DFT results

HfPt deposited on a-Al2O3 was studied in r2SCAN (remark: a learned potential made the glass), where its work function of the parted electrode equals 3.692 eV and its unrelaxed work of separation equals 3.289 J/m².

Co(0001) on ZnGa2O4(001) (spinel structure) was studied in r²SCAN+rVV10 with HSE06 band edges, where its electron barrier equals 1.14 eV.